Task: estimate the DFT-r2SCAN result for an O atom (bonded to 3 Zn; 3.73 Å from the defect) at an O vacancy holding one H (charge -1; as H on metal; the missing O was bonded to 4 Zn; nearest metals Zn at 1.1 Å, Zn at 1.6 Å, Zn at 2.2 Å, Zn at 3.2 Å and Zn at 3.3 Å) in a-In–Ga–Zn–O with cation ratio In:Ga:Zn = 1:1:4 (remark: such values missed their lab check; a learned potential made the glass; metals trap two of the electrons, and in HSE06 such forms are almost never as stable as charge +1; includes a lasting rearrangement of the glass).
Answer: ¹⁷O quadrupole coupling C_Q (eQV_zz/h) 4.19 MHz and EFG asymmetry parameter η 0.34

Q: What does LAK on r2SCAN geometries give for an O atom (bonded to 2 Ga and 1 Zn; 2.08 Å from the defect) at an O vacancy holding two H (charge +2; as one H on metal and a hydroxyl; the missing O was bonded to 2 In, 1 Ga and 1 Zn; nearest metals Ga at 1.9 Å, In at 2.2 Å, In at 2.6 Å, Zn at 2.6 Å and Zn at 3.5 Å) in low-density a-InGaZnO4 model with ρ = 4.75 g·cm⁻³ (remark: such values missed their lab check; a learned potential made the glass)?
A: The ¹⁷O quadrupole coupling C_Q (eQV_zz/h) is -4.11 MHz.

Q: What does HSE06 on r2SCAN geometries give for an O atom (bonded to 2 In and 1 Zn; 2.87 Å from the defect) at interstitial H (charge -1; as H on metal; nearest metals Zn at 1.6 Å, Zn at 1.7 Å, Zn at 2.6 Å, Zn at 2.6 Å and Zn at 2.8 Å) in amorphous In-Zn oxide (In:Zn = 1:3) (remark: such values missed their lab check; a learned potential made the glass; usually not the lowest form at this charge; includes a lasting rearrangement of the glass)?
A: The ¹⁷O quadrupole coupling C_Q (eQV_zz/h) is 5.65 MHz.

Task: estimate the HSE06 on r2SCAN geometries result for an O atom (bonded to 2 In and 2 Zn; 3.10 Å from the defect) at interstitial H (charge +1; as a hydroxyl; nearest metals Zn at 2.4 Å, In at 2.6 Å, Ga at 2.6 Å, In at 2.7 Å and In at 2.8 Å) in a-In–Ga–Zn–O with cation ratio In:Ga:Zn = 10:1:1 (remark: such values missed their lab check; a learned potential made the glass).
Answer: ¹⁷O quadrupole coupling C_Q (eQV_zz/h) 3.06 MHz

Q: What does HSE06 on r2SCAN geometries give for an O atom (neighbours Ga at 1.85 Å (which has 4 O), In at 2.16 Å (6 O), In at 2.16 Å (5 O); 2.09 Å from the defect) at an O vacancy (charge +2; the missing O was bonded to 2 In and 1 Ga; nearest metals In at 2.1 Å, In at 2.2 Å, Ga at 2.2 Å, In at 3.2 Å and In at 3.9 Å) in amorphous In-Ga-Zn oxide (In:Ga:Zn = 4:1:1) (remark: such values missed their lab check; a learned potential made the glass)?
A: The ¹⁷O quadrupole coupling C_Q (eQV_zz/h) is 4.76 MHz and the EFG asymmetry parameter η is 0.32.

Q: What does HSE06 on r2SCAN geometries give for an O atom (bonded to 3 In; 3.01 Å from the defect) at an O vacancy (charge 0; the missing O was bonded to 4 In; nearest metals In at 1.6 Å, In at 2.1 Å, In at 2.1 Å and In at 2.7 Å) in In2O3 with an amorphous structure (remark: such values missed their lab check; a learned potential made the glass; it may ionize in a larger cell)?
A: The ¹⁷O quadrupole coupling C_Q (eQV_zz/h) is 4.09 MHz.

Task: estimate the r2SCAN with semicore states result for an O atom (bonded to 2 In, 1 Ga and 1 Zn at 1.87 to 2.57 Å) in amorphous In-Ga-Zn oxide (In:Ga:Zn = 3:1:2) (defect-free, quenched sample 7) (remark: such values missed their lab check; a learned potential made the glass; the sign means little, as η is near 1).
Answer: ¹⁷O quadrupole coupling C_Q (eQV_zz/h) -2.61 MHz

Q: What does HSE06 on r2SCAN geometries give for an O atom (bonded to 2 In, 1 Ga and 1 Zn; 3.79 Å from the defect) at an O vacancy holding two H (charge +2; as one H on metal and a hydroxyl; the missing O was bonded to 4 In; nearest metals In at 2.0 Å, In at 2.3 Å, In at 2.4 Å, In at 2.7 Å and In at 3.6 Å) in a-In–Ga–Zn–O with cation ratio In:Ga:Zn = 2:1:1 (remark: such values missed their lab check; a learned potential made the glass)?
A: The ¹⁷O quadrupole coupling C_Q (eQV_zz/h) is 2.96 MHz.